DFT results

formula	case	theory	remark	result
clean (10-10) surface of β-Si3N4	C atom (bonded to 3 H and C) of intact adsorbed EtSH, at a coverage of 0.76/nm²	HSE06 ΔSCF on r2SCAN+rVV10 geometries	not checked against measurements	core-level C 1s binding-energy shift (relative to C bonded to 3 H and C in gaseous EtSH) 0.23 eV
hydroxylated monoclinic HfO2(-111) surface (2.3 terminal OH/nm², 2.3 bridging OH/nm²)	C atom (in C2CoNO3; bonded to O and Co; one of 2 alike) of the adsorbed product of the step Co(CO)3(NO) → Co(CO)2(NO)* + CO, at a coverage of 0.76/nm²	HSE06 ΔSCF on r2SCAN+rVV10 geometries	not checked against measurements; the product may have lower forms; less sure, as electrons probably drifted into a level that the hole pulls down	core-level C 1s binding-energy shift (relative to C bonded to O and Co in gaseous Co(CO)3(NO)) -1.73 eV